Calculated properties

(010) monoclinic O₂Ta surface (P2₁/c), 9.6-Å-thick slab by PBEsol => ionization energy 4.54 eV
(100) orthorhombic Bi₂Co₂ScTa surface (Pmn2₁), 4.3-Å-thick slab by HLE16 => ionization energy 4.57 eV
(11-20) rhombohedral Cs₂HgK₂Sb₂ surface (R-3m), 6.1-Å-thick slab by r2SCAN => electron affinity 1.34 eV
monoclinic Ag₂GaZn₈ (C2/m) by PBEsol => volume 14.9 Å³ per atom
MgY3Pd2CuAl2 (Amm2) by HSE06 (remark: doubtful: it includes the strain energy of another functional's geometry) => formation energy -0.76 eV per atom
ScRhAu2 (P4/mmm), neutral Sc vacancy, 32-atom cell, from the pure elements by HSE06 (remark: doubtful: it includes the strain energy of another functional's geometry) => formation energy 4.17 eV
(100) orthorhombic Ta₅W surface (Cmmm), 13.8-Å-thick slab by EAM (force field) => surface energy 2.07 J/m²
(11-20) trigonal CsRhSe₂ surface (P-3m1), 7.7-Å-thick slab by rev-vdW-DF2 => electron affinity 2.85 eV
monoclinic Pt₂Rh₂Ti₃ (C2/m) by r2SCAN => density of states within about 0.2 eV of the Fermi level 0.713 states/eV per atom
(11-20) rhombohedral Al₂CaPt surface (R3m), 8.6-Å-thick slab by LDA => work function 4.03 eV
Cu8GaAl2 (P-1), (100) surface, 10.6 Å film by r2SCAN => work function 4.49 eV
orthorhombic Au₆LuY (Pmm2) by LDA (VWN) => density of states within about 0.4 eV of the Fermi level 0.358 states/eV per atom
rhombohedral Al₁₀Ba₇ (R-3m), neutral aluminum-site vacancy (site 2 of 3), Ba-rich case, periodic cell with 34 atoms by PBEsol => formation energy 0.97 eV
Ca2Ru2O7 (I41/amd) by r2SCAN+SOC => density of states within about 0.4 eV of the Fermi level 0.689 states/eV per atom
hexagonal AlRuZr (P-62m) by PET-OMat-S (machine-learned potential) => elastic constant C44 71.81 GPa, Poisson's ratio (Hill average) 0.346, longitudinal speed of sound in a polycrystal 5.523 km/s, transverse speed of sound in a polycrystal 2.681 km/s, elastic Debye temperature 347.5 K
Pt5Zn2Al (Pbam), (100) surface, 13.5 Å film by HISS => computed band gap 0.00 eV
(010) monoclinic La₂NiO₆Ru surface (P2₁/c), 5.6-Å-thick slab by HSE06 (remark: doubtful: the run may have ended in a false, metastable or unconverged electronic or spin state) => magnetic moment 0.20 μB per atom
In2Si2O7 (C2/m), Mo substituting for In, 1 in 6 by PBEsol => net spin moment of the cell 3 μB
(100) tetragonal LiO₄RbW surface (I-4), 5.8-Å-thick slab by SG4 (remark: doubtful: it includes the strain energy of another functional's geometry) => surface energy 0.20 J/m²
trigonal Ca₂CdI₆ (P-31m), 2D form, 1-layer-thick film by rVV10 => hole mass (harmonic mean over directions) 0.669 m_e
Cs₂F₆TlV, thin (110)-oriented layer, ≈13-Å-thick layer by r2SCAN => largest spin moment on one atom 1.635 μB
UNi4Sn (F-43m), neutral Sn vacancy, 24-atom cell, from the pure elements by PBEsol => formation energy 0.40 eV
(0001) hexagonal Au₂In₃ surface (P6₃/mmc), 19.9-Å-thick slab by r2SCAN => mean distance to the nearest neighbour 2.798 Å, distance between the film's outermost nuclei 17.97 Å, shortest distance between two atoms 2.742 Å
monoclinic ordered MoSe₁.₂₅Te₀.₇₅ (Pm), neutral selenium-on-molybdenum antisite defect (site 3 of 4), calculated in a cell of 24 atoms by r2SCAN+rVV10 => mean outward shift of the defect site's first shell of neighbours 0.228 Å, largest shift of a host atom 0.661 Å
monoclinic Se₈Sn₃Zr (P2/m) by r2SCAN+D3(BJ)-ATM (remark: doubtful) => density of states within about 0.4 eV of the Fermi level 0.127 states/eV per atom
CdI₂, silver substitutional on cadmium in a sheet, substitution level 1/12 by r2SCAN => lattice constant a 4.280 Å, height between the outermost atoms 3.439 Å, mean distance from the doped site to its 6 nearest neighbours 2.980 Å, change in area per atom -0.364 %
(110) tetragonal Hf₄MoPd surface (P4/mmm), 9.4-Å-thick slab by optB88-vdW => work function 4.44 eV
Ge₂LaMgPd₂, thin (10-10)-oriented layer, film thickness ~8 Å, plane indexed on the ordered lattice, Ag replacing the outermost Pd atoms by HISS+SOC (remark: doubtful) => density of states within about 0.2 eV of the Fermi level 0.504 states/eV per atom
(110) monoclinic Cu₂FeSc₈ surface (C2/m), 8.9-Å-thick slab by PBEsol => surface energy 1.50 J/m²
cubic GaNiPdSc (F-43m), titanium substitutional on scandium, substitution level 1/8 by r2SCAN => lattice constant a 6.163 Å, mean distance from the doped site to its 8 nearest neighbours 2.576 Å, change in volume per atom -0.808 %
(100) Ga-III surface (I4/mmm), 11.2-Å-thick slab by HSE12s (remark: doubtful: it includes the strain energy of another functional's geometry) => surface energy 0.53 J/m²; vs measured: Ga (Cmce): mean surface energy = 0.767 J/m² (283 to 293 K)
orthorhombic AlGaPdRu (Pmmm) by PBEsol => density of states within about 0.4 eV of the Fermi level 0.314 states/eV per atom